Simulation summary

Y3IrIn5 (P-62m) by r2SCAN meta-GGA -> EFG tensor eigenvalue V_zz for Ir -0.50 ×10²¹ V/m², (V_xx − V_yy)/V_zz at the Ir site 0.00, abs(C_Q) for Ir 9.87 MHz, highest nuclear quadrupole resonance frequency of iridium 4.93 MHz
BaIr2GeAs (I4mm) by r2SCAN meta-GGA -> EFG tensor eigenvalue V_zz for Ir 9.57 ×10²¹ V/m², (V_xx − V_yy)/V_zz at the Ir site 0.17